DFT results

Q: What does scalar-relativistic CCSD(T) give for a two-atom system of uncharged Cr and Tl in free space (spin-polarized (unrestricted), lowest state found) (remark: unlike r2SCAN's)?
A: The N↑ − N↓ at 1.2 Å separation is 3 and the N↑ − N↓ at 1.4 Å separation is 7.

Task: estimate the r2SCAN+rVV10 result for the reaction SiH2Cl2(g) → SiHCl2* + H* (dissociative adsorption) at two neighbouring rebonded atoms at a step's foot (bare Si and bare Si) on clean stepped Si(001)-2×1 with rebonded SB steps (A = 4.73 nm² per surface cell) (remark: the steps were kept buckled, though a level form with spins is lower in some methods).
Answer: zero-point correction to E_a from the adsorbed state -0.04 eV, difference in zero-point energy between the transition state and the separated reactants -0.03 eV and ZPE shift of the initial-state adsorption energy (before reaction) 0.01 eV

Q: What does RPBE give for the Σ11 (441)/(-2-25)[1-10] asymmetric tilt grain boundary in CsCl-type RhAl (remark: not checked against measurements)?
A: The work of separation is 2.40 J m-2.

Q: What does transition-state theory with Eckart tunneling on PW6B95-D3(BJ)//ωB97X-D3(BJ) give for the addition channel of the gas-phase MoO₂Cl₂ + BH₃ reaction leading to MoH(O)(BH₂O)Cl₂ (remark: not checked against measurements; in ωB97M-V at 300 °C it's limited by collisions, so only an upper bound; overstated, as the saddle lies below the reactants; may be far slower at low pressure)?
A: The common logarithm of the high-pressure limiting rate coefficient in cm³ molecule⁻¹ s⁻¹ at 100 °C is -9.2, the common logarithm of the high-pressure limiting rate coefficient in cm³ molecule⁻¹ s⁻¹ at 200 °C is -9.2, the common logarithm of the high-pressure limiting rate coefficient in cm³ molecule⁻¹ s⁻¹ at 300 °C is -9.2 and the common logarithm of the high-pressure limiting rate coefficient in cm³ molecule⁻¹ s⁻¹ at 400 °C is -9.3.

Q: What does rev-vdW-DF2 give for hydrogen transfer from adsorbed CH₃CC to the N-terminated ε-TaN(10-11) surface to form adsorbed CH₂CC?
A: The C–H distance in the transition state, breaking bond is 1.56 Å, the absolute value of the transition-state imaginary frequency, frozen slab is 1007 cm^-1, the net adsorbate charge at the transition state from Bader analysis is -1.57 e and the ZPVE correction to the forward barrier height is -0.14 eV.

Task: estimate the HSE06 on r2SCAN geometries result for an O atom (bonded to 3 Ga; 3.07 Å from the defect) at interstitial H (charge -1; as a hydroxyl; nearest metals Ga at 2.4 Å, Ga at 2.5 Å, Ga at 2.5 Å, Ga at 2.8 Å and In at 2.9 Å) in amorphous In-Ga oxide (In:Ga = 1:1) (remark: such values missed their lab check; a learned potential made the glass; it may ionize in a larger cell; metals trap two of the electrons, and in HSE06 such forms are almost never as stable as charge +1; includes a lasting rearrangement of the glass).
Answer: C_Q(¹⁷O) 4.63 MHz

Task: estimate the ωB97M-V//ωB97X-D3(BJ) result for gaseous AlH(OH)2 (name: hydridodihydroxoaluminium) (remark: not checked against measurements; the ion is at best metastable).
Answer: adiabatic electron affinity (EA_a) -0.15 eV and anion VDE 0.71 eV

Q: What does transition-state theory on optB88-vdW//r2SCAN+rVV10 give for the reaction Hf(NO3)4 → HfN4O12* (with its ring open) at a full inhibitor layer of acetylacetone (enol) (bound by Hacac → C5H7O2* + ½ H2; 2.7 per nm²) on pristine W(110) (1.48 nm² supercell, gas pressure 10 Pa) (remark: not checked against measurements; an upper limit; with estimated vibrations)?
A: The lg of the reactive collision probability at the surface at 250 °C is 0.0.

Task: estimate the HSE06 result for the Si–F complex (Si_{Ga}–Fᵢ) in IGZO (P2/m) (Ga and Zn ordered in rows, charge +1, spin 1/2, about C1 symmetry, nucleus: Si with 4 O at 1.64 to 1.68 Å, part of the defect, 4.23 Å from the atom with the most spin) (remark: a lower, rearranged state exists; the isotropic part lacks core polarization).
Answer: ²⁹Si A-tensor principal component of least magnitude 0.00 MHz, ²⁹Si A-tensor principal component of second-largest magnitude 0.41 MHz and silicon-29 hyperfine interaction along the principal axis of strongest coupling 0.50 MHz

Q: What does PBEsol ΔSCF on HSE06 geometries give for a Si atom (bonded to 4 O at 1.60 to 1.62 Å; 1.7 Å into the amorphous SiO2 from the Si/SiO2 interface at the channel's upper face) in a stack of Al-incorporated HfO₂/SiO₂ on Si(001) (remark: atoms' shifts narrowly missed their lab check; one small model of the interface; the frozen core made Si's shifts 12% too large in test molecules; includes this model's interface dipole)?
A: The ΔBE(Si 2p) vs. the mean in the Si interior is 3.30 eV, the initial-state Si 2p CLS (vs. Si interior average) is 1.37 eV and the Si 2p binding-energy shift due to final-state effects (reference: average line inside the silicon) is 1.93 eV.

Task: estimate the PBEsol on HSE06 geometries result for a C dopant on a La site (C_{La}) in A-type lanthanum oxide (charge +3, spin 1, about C1 symmetry, nucleus: La with 7 O at 2.29 to 2.71 Å, 6.38 Å from the atom with the most spin) (remark: a lower, rearranged state exists; not fully relaxed; the isotropic part lacks core polarization).
Answer: isotropic HFCC for lanthanum-139 -11.3 MHz and ¹³⁹La dipolar hyperfine term A_dip (A∥ = A_iso + 2A_dip) 17.5 MHz

Q: What does r2SCAN give for Y2CuGe6 (Amm2) (r2SCAN structure, axes b < a < c)?
A: The G/A (ballistic) across (001) is 0.227 ×10¹⁵ S/m², the G/A (ballistic) across (100) is 0.339 ×10¹⁵ S/m², the G/A (ballistic) across (010) is 0.356 ×10¹⁵ S/m², the G/A (ballistic) across (110) is 0.316 ×10¹⁵ S/m², the G/A (ballistic) across (101) is 0.337 ×10¹⁵ S/m² and the G/A (ballistic) across (011) is 0.352 ×10¹⁵ S/m².

Task: estimate the ωB97X-D3(BJ) result for gaseous TiCl3Br (name: bromotrichlorotitanium).
Answer: zero-point vibrational energy (ZPVE) 0.152 eV, lowest harmonic vibrational wavenumber 102 cm^-1 and highest vibrational frequency in the harmonic approximation 522 cm^-1

Q: What does rev-vdW-DF2 give for CCHCHCCHC adsorbed on Si-terminated C49-TiSi2(021) (axes a < c < b)?
A: The minimum adsorbate–surface C–Si distance is 1.84 Å, the minimum adsorbate–surface C–Ti distance is 2.19 Å, the d_max(C-C) within the adsorbate is 1.46 Å and the d_max(C-H) within the adsorbate is 1.10 Å.

Task: estimate the LDA result for orthorhombic Pbca (antipolar) ZrO₂ doped with Ge at a 6.25% cation-site fraction and made O-deficient by uncompensated vacancies on 1.56% of O sites (no applied stress, one SQS realization with cell contents Zr₃₀Ge₂O₆₃) (remark: not checked against measurements).
Answer: energy relative to the polar o-phase (Pca2_1) -7.9 meV per formula unit

Q: What does PBE0-D3(BJ)//ωB97X-D3(BJ) give for F-atom loss on electron ionization of gaseous NbFCl₃ (products: NbCl₃⁺ + F + 2 e⁻) (remark: not checked against measurements)?
A: The thermodynamic threshold (T = 0 K) is 13.49 eV.

Task: estimate the HSE06 (partly with r2SCAN force constants) + T-matrix and Boltzmann transport result for B on In's site in bixbyite In2O3 (Ia-3) (C2-symmetric In site, neutral, B relaxed off the site, like an interstitial beside a vacancy, 1e20 defects/cm³) (remark: the same calculation in r2SCAN missed its lab check).
Answer: lattice thermal conductivity at room temperature with a boundary scattering length of 20 nm 3.02 W/m-K, lattice thermal conductivity at room temperature with a boundary scattering length of 100 nm 4.38 W/m-K and lattice thermal conductivity at room temperature with a boundary scattering length of 1000 nm 6.81 W/m-K

Q: What does PBEsol ΔSCF on r2SCAN+rVV10 geometries give for a Cl atom (bonded to 3 Rh of the surface) of reacted SiMe3Cl (split into C2H6Si (on Rh), CH3 (on Rh) and Cl (on Rh)) on bare Rh(111) surface (adsorbate coverage of 1.01 per nm²) (remark: not checked against measurements; other products may be lower)?
A: The core-level Cl 2p3/2 binding-energy shift (relative to Cl bonded to Si in gaseous SiMe3Cl, after adding the adsorbate-free surface's work function) is -1.35 eV.

Task: estimate the r2SCAN on r2SCAN+rVV10 geometries result for Zn_Al at the 180° (21-30) domain wall in wurtzite AlN (stepped IDB* (a kink each 2½ cells), propagating through movement of those kinks, net defect charge -1, one defect in each 82 Å² of wall) (remark: not checked against measurements; uncorrected for its images' field, which can attract the wall).
Answer: E_b to the domain wall (positive if attractive) 0.035 eV and absolute value of the defect energy difference between the two domains 0.000 eV

Q: What does r2SCAN+rVV10 give for the ligand transfer F* + BCl3 → Cl* + BFCl2, which hands Cl to a top Sn atom (originally bonded to 6 F) on SnF₄(001) (surface area of 1.65 nm² per cell)?
A: The zero-point vibrational energy correction to the barrier from the adsorbed state is 0.00 eV, the ΔZPE‡ (separated reactants → TS) is 0.02 eV, the zero-point energy change upon adsorption prior to reaction is 0.02 eV and the difference in zero-point vibrational energy between the separated products and the separated reactants is 0.02 eV.

Q: What does r2SCAN+rVV10 give for a 3-atom Sb cluster on bare GaN(10-10) (lowest heaped or upright form)?
A: The shortest Sb-Sb bond length in the cluster is 2.71 Å, the shortest bond length to surface N is 2.09 Å, the sum of the Bader charges of the cluster atoms is 0.40 e, the net spin magnetisation of the cluster by Hirshfeld partitioning is 0.8 μB and the binding energy of the cluster to the surface, relative to the free cluster in the same frozen geometry (positive if bound) is 3.91 eV.

Q: What does HSE06 give for the B–H complex (B_{C}–Hᵢ) in 4H-silicon carbide (4H, k site of the C sublattice, charge state -1 with S = 1/2, near-Cs symmetry) (remark: this charge is never the stable one)?
A: The spin population summed over all B atoms is 0.08 electrons, the spin population summed over all C atoms is 0.26 electrons, the spin population summed over all H atoms is 0.16 electrons and the spin population summed over all Si atoms is 0.50 electrons.

Q: What does ωB97X-D3(BJ) give for gaseous ZrH3⁻ (triplet, anion of: zirconium trihydride) (remark: a ground state's spin is unsure)?
A: The ω_1 (harmonic, 6 modes in ascending order) is 194 cm^-1, the ω_2 (harmonic, 6 modes in ascending order) is 332 cm^-1, the ω_3 (harmonic, 6 modes in ascending order) is 464 cm^-1, the ω_4 (harmonic, 6 modes in ascending order) is 1313 cm^-1, the ω_5 (harmonic, 6 modes in ascending order) is 1327 cm^-1 and the ω_6 (harmonic, 6 modes in ascending order) is 1422 cm^-1.

Q: What does rev-vdW-DF2 give for *AlHBr → *AlBr + *H over Mo(110) (remark: this method missed its lab check; a bond is so stretched that an adsorbate may be little more than its pieces)?
A: The intrinsic activation energy of the surface step, from the adsorbed reactant is 0.17 eV.